Simulation summary

[r²SCAN] Cu₆₃V (space group Fm3̄m), without spin polarization: mean atomic volume = 11.5 Å³ per atom
[r2SCAN+rVV10] PtScGe (space group Pnma): surface energy for the energetically favored orientation and termination = 1.59 J/m2
[the study of adsorption in HSE06 (starting from r2SCAN+rVV10's structures)] ErNaP₂S₆ (space group P3̄1c), (0001) facet, slab: large: energy of adsorption of CO from the Heyd–Scuseria–Ernzerhof (HSE06) functional = 0.01 eV
[the study of a defect (r2SCAN+rVV10, against HSE06's band edges)] Hg2CdTe2Se (space group Cmc21), interstitial Al: defect formation energy E_f (EF at midgap, most favorable chemical potentials) = 1.36 eV, interstitial formation energy at mid-gap (elemental reference) = -0.14 eV